Calculated properties

formula, symmetry, method, remark, magnetic moment [μ_B/atom]
Sc₆RuTe₂, No. 189, r2SCAN meta-GGA, -, 0.00
BaSi₂O₅ (barium disilicate), No. 15, r2SCAN meta-GGA, -, 0.00
Ca3Ga2O6, R-3m, r2SCAN+rVV10, -, 0.00
HoBi(AsO₄)₂, No. 119, HSE06 hybrid DFT, 4f moments left out, 0.00
CaYAl4, F-43m, r2SCAN meta-GGA, -, 0.00
Ca3Nb2O8, R-3m, r2SCANh, -, 0.00
CuFeO₃, No. 62, r2SCAN+U, -, 0.00
Sc₄O₄SeS₂, No. 7, r2SCAN meta-GGA, -, 0.00
Ca₆AuGa, No. 11, r2SCAN meta-GGA, -, 0.08
Mn₃Co₂RuAs₃, No. 38, r2SCAN meta-GGA, -, 1.41
Ti₃W₂O₁₂, No. 60, HSE06 hybrid DFT, -, 0.00
Rh₄Zn₃Sn, No. 123, r2SCAN meta-GGA, -, 0.00
GeAs₄Te₇, No. 164, vdW-DF-cx, -, 0.00
BaMg₂F₆, No. 123, r2SCAN meta-GGA, -, 0.00
orthopyroxene LiInGe₂O₆, -, r2SCAN+rVV10, -, 0.00
InGeSe₃, No. 148, HSE06 hybrid DFT, -, 0.00